Calculated properties

tetragonal AuPdPtTi (I-4m2) by HSE => calculated band gap 0.00 eV
tetragonal AuCuSn (I4/mmm) by HSE => calculated band gap 0.00 eV
Ti5AlSb2 (I4/mcm) by BEEF-vdW => calculated band gap 0.00 eV
HgIn4As4Se (R3m), (11-20) surface, 6.5 Å film by HSE => calculated band gap 1.22 eV
tetragonal MoNb2 (I4/mmm) by HSE => calculated band gap 0.00 eV
F6SrTi, (110)-oriented film, slab thickness of about 9 Å, indexed in the ordered cell, F atoms nearest the surface replaced with Cl by GGA-PBEsol => calculated band gap 0.44 eV
tetragonal GaHgNaO4Zn (I-4) by HSE => calculated band gap 2.05 eV
monoclinic AgMnSnTe3 (P2_1/m), (100) facet, 15.1 Å thick film by HSE => calculated band gap 0.00 eV
avogadrite (BF4K), (100) facet, 13.0 Å thick film by HSE => calculated band gap 9.15 eV
orthorhombic Ge2La3Ni2 (Immm), (100) facet, 8.5 Å thick film by GGA-PBEsol => calculated band gap 0.00 eV
HfAlC2 (P4/mmm), (110) surface, 11.3 Å film by r²SCAN+SOC => calculated band gap 0.00 eV
monoclinic FeO6Ta2 (C2/m), (010) facet, 7.5 Å thick film by r²SCAN+rVV10 => calculated band gap 0.74 eV
alpha-GaHO2 (Pnma), (010) facet, 7.4 Å thick film by GGA-PBEsol => calculated band gap 2.58 eV [measured: GaHO2 (α, Pnma): optical gap = 5.27 eV (direct allowed transition, sol-gel dip-coated film on quartz, UV-VIS absorption)]
monoclinic Al2F10NbTa (C2/m) by DFT-LDA => calculated band gap 0.00 eV
GeSbV, (100)-oriented film, slab thickness of about 7 Å, indexed in the ordered cell, V atoms nearest the surface replaced with Ta by GGA-PBEsol => calculated band gap 0.00 eV
monoclinic C3GeSi7Sn (Cm) by vdW-DF2 => calculated band gap 0.00 eV
monoclinic AuFePd3 (C2/c), (001) facet, 4.5 Å thick film by PBEsol+DMFT => calculated band gap 0.00 eV
IrNi5Zn4 (P4/mmm), (110) surface, 3.7 Å film by GGA-PBEsol => calculated band gap 0.00 eV
cubic AuCuInTi (F-43m) by GGA-PBEsol => calculated band gap 0.00 eV
monoclinic BBiO3 (P2_1/c) by HSE => calculated band gap 4.41 eV
rhombohedral Ba2Nb2O8Sr (R-3m) by AM05 => calculated band gap 4.43 eV
monoclinic ordered GaP0.75Sb0.25 (Cm), (010) facet, 7.9 Å thick film by HSE => calculated band gap 1.70 eV
orthorhombic Hf2Si2TaZr (Fmm2) by r²SCAN => calculated band gap 0.00 eV
monoclinic Fe3NiPt2 (C2/m), (100) facet, 19.2 Å thick film by HSE => calculated band gap 0.00 eV